PdSi in Pnma, 0.2 at.% excess Pd / RPBE + dilute-defect thermodynamics (remark: the same calculation in r2SCAN missed its lab check on diffusion in compounds) / effective Arrhenius activation energy at 300 °C for vacancy-mechanism diffusion along [010] via V_Pd, vacancy formation included: 2.88 eV / effective Arrhenius activation energy at 300 °C for vacancy-mechanism diffusion along [010] via V_Si, vacancy formation included: 0.83 eV / total effective activation energy Qb for diffusion parallel to the b axis by the Pd antisite/vacancy defect pair at 300 °C, sum of formation and migration terms: 0.80 eV / sum of effective formation and migration energies for Pd interstitial diffusion along b at 300 °C: 2.37 eV / sum of effective formation and migration energies for Si interstitial diffusion along b at 300 °C: 3.68 eV